Task: estimate the ωB97M-V//PBE0-D3(BJ) result for the gas-phase reaction Y(NiPr2)3 → Y(NiPr2)2 + NiPr2 (remark: not checked against measurements).
Answer: ΔH_diss(298 K) of the bond 383.1 kJ/mol, Gibbs free energy of reaction at 298 K and 1 bar 319 kJ/mol, Gibbs free energy of reaction at 500 K and 1 bar 273 kJ/mol and Gibbs free energy of reaction at 700 K and 1 bar 229 kJ/mol

Q: What does RPBE on r2SCAN geometries give for interstitially incorporated Cu in amorphous Cu50Zr50 (seeded in the largest open-volume sites and relaxed, site-averaged) (remark: the same calculation in r2SCAN missed its lab check; a learned potential made the glass; other atoms move most in some hops; single hops understate the barrier to diffusion)?
A: The lowest barrier for a single hop is 0.68 eV.

Q: What does transition-state theory on rev-vdW-DF2//r2SCAN+rVV10 give for MoO2Cl2 adsorbed on a full inhibitor layer of HCOOH (bound by HCOOH + NH2* → CHO2* + NH3; 4.3 per nm²) on amorphous Si3N4, surface groups: 4.3 NH2/nm² + 4.3 NH/nm² (at a gas pressure of 10 Pa, in a 1.16 nm² simulation cell) (remark: not checked against measurements; one patch of a glass that a learned potential made; the slab has a lower form; with estimated vibrations)?
A: The log₁₀ of the equilibrium fractional surface coverage of the undissociated molecule at 400 °C, reactions excluded is -8.6.

Task: estimate the ωB97M-V//ωB97X-D3(BJ) result for the gas-phase dissociation C2HF3⁻ → C2F3⁻ + H (parent molecule: trifluoroethylene) (remark: not checked against measurements; the ion is at best metastable).
Answer: D(0 K) 2.02 eV

Q: What does detailed balance with unit sticking on r2SCAN+rVV10//rev-vdW-DF2 give for TiCl4 adsorbed on N/Ti-terminated TiN(100) (remark: the same calculation in rev-vdW-DF2 missed its lab check on binding energies)?
A: The log10 k_des (s⁻¹) at 200 °C is -27.7, the log10 k_des (s⁻¹) at 300 °C is -19.8 and the log10 k_des (s⁻¹) at 400 °C is -14.2.

Task: estimate the RPBE ΔSCF on r2SCAN+rVV10 geometries result for a C atom (bonded to 2 H and 2 C; C-C 1.52 Å) of intact adsorbed BuNH2 on pristine Mo(110) (at a coverage of 0.89/nm²) (remark: its lab check passed, but had no case like this; the hole is probably overscreened in this small cell).
Answer: C 1s binding energy (referenced to the Fermi level, calibrated to one measured line) 285.18 eV

Task: estimate the a mean-field microkinetic model on rev-vdW-DF2 (worse than guessing on published processes) result for the Ru(Me-amd)2(CO)2/HCHO thermal ALD process for Ru on Ru(0001) (doses: 10 Pa for 2 s then 100 Pa for 10 s, with 5 s purges, Me-amd: N,N'-dimethylacetamidinate) (remark: this model missed its lab check; the model has no sink for the precursor's carbon, so any that stays limits growth; no growth of Ru, with solid C favoured; that may be false, as this functional puts deposition too far uphill).
Answer: net Ru loading per cycle at T = 100 °C 0.00 atoms/nm² and net Ru loading per cycle at T = 200 °C 0.023 atoms/nm²

Task: estimate the r2SCAN+rVV10 result for the reaction O-H* + Ru(EtCp)2 → O-Ru(EtCp)* + EtCpH (Ru(EtCp)2 = bis(ethylcyclopentadienyl)ruthenium) at a full inhibitor layer of (dimethylamino)trimethylsilane (bound by SiMe3(NMe2) + H* → SiC3H9* + C2H7N; 3.4 per nm²) on amorphous InGaZnO4 with 6.9 OH/nm² (supercell area of 1.16 nm²) (remark: not checked against measurements; from a constrained structure, not a true saddle; one patch of a glass that a learned potential made; the slab has a lower form).
Answer: energy of the transition state with respect to the separated reactants 4.43 eV and transition-state destabilization by the inhibitor (positive if raised), inhibited minus uninhibited surface at their respective best sites 3.81 eV

Task: estimate the HSE06-D3(BJ)//r2SCAN+rVV10 result for the etch reaction MgCl2(s) + 2 CH3OH(g) → Mg(OCH3)2(g) + 2 HCl(g) of MgCl2(s) (space group R-3m) (remark: only r2SCAN+rVV10 has a lab check's verdict).
Answer: overall reaction energy, normalized per atom removed 4.61 eV

Q: What does DFT-LDA give for anatase TiO2 co-doped with 2 Sc and 1 W on Ti sites per 8 formula units (most stable arrangement identified, unstressed, Cm (No. 8), ideal anatase frame with a ≤ b, mechanically clamped monodomain at 0 K) (remark: the same calculation in r2SCAN+rVV10 missed its lab check; functionals disagree over twofold along one direction; functionals disagree on whether it's polar; the cell is polar, so this may be a frozen ferroelectric's response)?
A: The smallest principal static dielectric constant ε_s,min is 20.4, the intermediate principal value of the static permittivity tensor is 55.6 and the largest principal component of the total (electronic + ionic) static dielectric tensor is 81.5.

Q: What does transition-state theory on ωB97M-V//r2SCAN+rVV10 give for the reaction Ru(tmm)(CO)3 → Ru(tmm)(CO)2* + CO (Ru(tmm)(CO)3 = tricarbonyl(trimethylenemethane)ruthenium) at a full inhibitor layer of acetic acid (bound by AcOH + OH* → C2H3O2* + H2O; 6.7 per nm²) on amorphous HfO2 with 6.7 OH/nm² (at a gas pressure of 10 Pa, in a 1.19 nm² simulation cell) (remark: not checked against measurements; a structure isn't fully relaxed; a surface atom is drawn up, over an unknown barrier; from a constrained structure, not a true saddle; one patch of a glass that a learned potential made; other bonds change too; with estimated vibrations)?
A: The log10 of the rate constant from the adsorbed state in s⁻¹ at 250 °C is -32.6.

Q: What does harmonic transition-state theory on r2SCAN+rVV10//rev-vdW-DF2 give for the elementary step SiH2N(C(CH3)(NCH3))(CH3)* → SiH2* + Me-amd* on the (111) surface of nickel (Me-amd: N,N'-dimethylacetamidinate) (remark: the same calculation in rev-vdW-DF2 missed its lab check on barriers)?
A: The log10 of the forward rate coefficient in s⁻¹ at 200 °C is 9.8, the log10 of the forward rate coefficient in s⁻¹ at 300 °C is 10.4, the log10 of the forward rate coefficient in s⁻¹ at 400 °C is 10.8 and the log10 of the reverse rate coefficient in s⁻¹ per surface site at 300 °C, for unit coverages of the reacting species is 8.9.

Q: What does TASK give for a Si dangling bond back-bonded to three C atoms near the interface of SiO2 on the polar faces of 4H-SiC (model 3) (Si-face (0001) 4H-SiC under study at interface 1 with SiO2, defect depth 0.7 Å in the 4H-SiC) (remark: one site in one model; the same calculation in HSE06 failed its lab check)?
A: The U_eff (q = 0) is 1.44 eV.

Q: What does binary-encounter-Bethe (BEB) theory on Hartree-Fock orbitals with an ωB97M-V threshold give for gaseous MoBr (name: molybdenum monobromide) (remark: not checked against measurements; its ionization threshold is unsure; Hartree-Fock's electronic state may differ from DFT's)?
A: The σ_max (total electron-impact ionization) is 10.3 Å² and the electron energy at the ionization cross section maximum is 60 eV.

Q: What does PBEsol ΔSCF on r2SCAN+rVV10 geometries give for a C atom (in C4F5; bonded to 3 C) of reacted hexafluorobutadiene (split into C5H3F5 (with CH3 from the slab, with no bond to the surface) and F (on Si)) on a-SiO2 (4.1 Si-CH3/nm²) (at a coverage of 0.69/nm²) (remark: not checked against measurements; one small patch, and a learned potential made the glass; other products may be lower)?
A: The core-level C 1s binding-energy shift (relative to C bonded to 2 C and F in gaseous C4F6) is -2.64 eV.

Q: What does r2SCAN meta-GGA give for an In atom (bonded to 6 O; to 5 O without the defect; 3.68 Å from the defect) at interstitial H (charge -1; as H on metal; nearest metals Ga at 1.6 Å, Zn at 2.4 Å, In at 2.7 Å, In at 3.3 Å and In at 3.3 Å) in amorphous In-Ga-Zn oxide (In:Ga:Zn = 2:1:1) (remark: not checked against measurements; a learned potential made the glass; usually not the lowest form at this charge; without the cell's charged background, about 0.2 eV higher per unit of positive charge; with the core hole its sign may differ)?
A: The In 1s BE shift (initial state only) vs. mean In BE of the defect-free film is -0.27 eV and the initial-state In 1s core-level binding energy shift relative to the same atom in the defect-free structure is -0.48 eV.

Q: What does HSE06-D3(BJ) on r2SCAN+rVV10 geometries give for a bilayer of WSSe (S-W-Se from the bottom) in AbA AcA stacking (sites lettered from the bottom, anions in capitals) (remark: not checked against measurements)?
A: The electrostatic potential difference (vacuum above minus vacuum below) is 1467.2 mV.

Task: estimate the rev-vdW-DF2 result for Rh(CH2CHCH)(CO)2 adsorbed on Si-terminated MnP-type RhSi(011) (axes b < a < c) (remark: this method missed its lab check).
Answer: formation energy ΔE_f with respect to solid rhodium and gaseous CH4, H2O and H2 5.13 eV

Task: estimate the HSE06 on r2SCAN+rVV10 geometries result for arsenic-doped 2H-WS2 (P63/mmc) at a doping level of 7.7×10²⁰ atoms/cm³ (2.08% S-site substitution) (periodically doped bulk layered solid, neutral dopants, cell held at the pristine r2SCAN+rVV10 size and shape, no spin-orbit interaction) (remark: this method missed its lab check).
Answer: computed shift in band-gap energy when the undoped host is given as many holes, balanced by a uniform negative background charge -0.039 eV, optical mass of the pristine host at the same hole density with compensating jellium 0.720 m0 and unscreened plasma energy of the undoped host at the same hole concentration with a jellium background 1.21 eV

Task: estimate the r2SCAN with HSE06 band edges + a hydrogenic model with r2SCAN's band mass result for a Cl_i center in Ge (remark: an unsure finite-size correction; a lower state may be missing; spin-orbit coupling matters here, and is left out; too shallow, from the light mass at Γ; this method missed its lab check).
Answer: charge-state transition level (+/0) referenced to the VBM 0.76 eV and donor ionization energy (+/0) 0.00 eV

Task: estimate the DD-RSH-CAM result for Cl on F's site in alpha-AlF3 (space group R-3c).
Answer: emission FWHM at room temperature for electron capture in charge state +1 0.87 eV

Q: What does rev-vdW-DF2 give for the reaction CH* → C* + H* on Si-terminated C54-TiSi2(111) (remark: not checked against measurements; the surface itself rearranges)?
A: The surface reaction energy ΔE, each adsorbate in its own cell is 0.15 eV.

Q: What does r2SCAN meta-GGA give for an ordered alloy formed by replacing 1 out of every 8 Al atoms with Ga in Al1 N1 (space group P63mc) (WZ structure, P3m1 Al7GaN8 cell, charge state q = 0, (10-10)[-12-10] shear loading, other σ_ij = 0)?
A: The relative change in shear-plane spacing at 1.4% shear strain is 0.0 %, the relative change in shear-plane spacing at 3.5% shear strain is 0.1 %, the relative change in shear-plane spacing at 7% shear strain is 0.4 %, the relative change in shear-plane spacing at 10.5% shear strain is 0.9 %, the relative change in shear-plane spacing at 14% shear strain is 1.5 % and the relative change in shear-plane spacing at 17.5% shear strain is 2.2 %.

Q: What does r2SCAN meta-GGA give for W on Ga's site with added H near the interface of amorphous Al2O3 on amorphous InGaZnO4 (6.7 Å into the amorphous InGaZnO4 from interface 1) (remark: one site in one model; shallow levels aren't counted; includes a wider rearrangement of the stack)?
A: The stable charge state across the a-InGaZnO4 band gap is 4 e.

Q: What does r2SCAN meta-GGA give for (Mg, Hf)-codoped w-AlN with Mg on 8.33% and Hf on 8.33% of cation sites ((0001)-oriented film at 0% biaxial strain, single Al40Mg4Hf4N48 special quasirandom structure, monodomain) (remark: the same calculation in r2SCAN+rVV10 missed its lab check)?
A: The d33,eff of a clamped film along the film normal is 6.07 pm/V.

Task: estimate the transition-state theory on optB88-vdW//r2SCAN+rVV10 (no better than guessing on published processes) result for the initial uptake of bis(ethylcyclopentadienyl)ruthenium after the inhibitor acetic acid (100 Pa; a layer with a one-molecule gap in each cell wherever it stays, which leaves SiOCH with none) on TiN(111), with a full layer of O in the places of the next N, and H on one O in three versus methylated amorphous SiO2 (a model of SiOCH), with 2.8 Si-CH3 and 1.4 OH per nm² (precursor gas at 10 Pa) (remark: r2SCAN+rVV10 missed its lab check on sticking probabilities; first steps on ideal surfaces, not a film's selectivity; one patch of a glass that a learned potential made; the slab may have a lower form; this approach missed its lab check on selectivity; uptake on SiOCH may be too high; uptake on oxidised TiN is rough).
Answer: lg of the uptake rate on surface-oxidised TiN relative to that on SiOCH, at 250 °C 3.9 and lg of the uptake rate on surface-oxidised TiN relative to that on SiOCH, at 350 °C 2.5

Task: estimate the rev-vdW-DF2 result for cyclo[CH2CH2CH2CHCH]* → cyclo[CH2CH2CHCHCH]* + H* on Co(0001) (remark: this method missed its lab check).
Answer: E_TS − E_IS, with the adsorbed reactant as initial state 0.41 eV and TS energy vs. gas-phase reactant -0.75 eV

Q: What does rev-vdW-DF2 give for atomic F on the Al/Ni-terminated NiAl(110) surface (the most weakly bound atom of an adsorbed layer of 10.0 F atoms/nm² (7 per cell), with the others left on the surface, most stable site) (remark: metastable, as a structure with a displaced host atom lies lower)?
A: The F vibrational frequency (lowest of three modes, frozen lattice) is 217 cm^-1, the median of the three fluorine vibration frequencies in the rigid-lattice approximation is 227 cm^-1 and the frozen-host frequency of the hardest of the three vibrational modes of the fluorine atom is 433 cm^-1.

Task: estimate the harmonic free energies on optB88-vdW//rev-vdW-DF2 result for an adlayer of atomic N on Si-terminated Mo5Si3(110) (1.01 nm² cell) (remark: not checked against measurements; rough, and ignores reactions; a lower bound, as no denser layer was counted).
Answer: equilibrium surface density of the adlayer, 200 °C, 10 Pa N2 14.9 per nm² and equilibrium surface density of the adlayer, 300 °C, 10 Pa N2 14.9 per nm²

Task: estimate the B2GP-PLYP-D3(BJ)//ωB97X-D3(BJ) result for the gas-phase dissociation SnEt2Cl2 → SnEtCl2 + C2H5 (remark: not checked against measurements).
Answer: dissociation energy at 0 K 2.66 eV

Q: What does r2SCAN meta-GGA give for an H atom (of a hydroxyl; nearest O at 1.014 and 1.52 Å; its O has Zn at 1.98 Å (which has 4 O), In at 2.16 Å (5 O), Zn at 2.33 Å (4 O)) at an O vacancy holding two H (charge +2; as one H on metal and a hydroxyl; the missing O was bonded to 1 In and 2 Zn; nearest metals Zn at 1.9 Å, In at 2.2 Å, Zn at 2.4 Å, In at 3.1 Å and Zn at 3.6 Å) in amorphous In-Ga-Zn oxide (In:Ga:Zn = 2:1:3) (remark: such values missed their lab check, which had only other elements; a learned potential made the glass)?
A: The ²H QCC (C_Q) is 0.155 MHz and the asymmetry η_Q of the quadrupole coupling tensor is 0.08.

Task: estimate the PBEsol on HSE06 geometries result for the model's only O atom bonded to two Al, one Ga and one In in the amorphous Al2O3 in a stack of non-crystalline Al2O3 layer over a non-crystalline In3GaZn2O8 underlayer (remark: atoms' shifts narrowly missed their lab check; one small model of the interface; includes this model's interface dipole).
Answer: initial-state XPS shift of the O 1s line relative to its mean position within the amorphous In3GaZn2O8 0.21 eV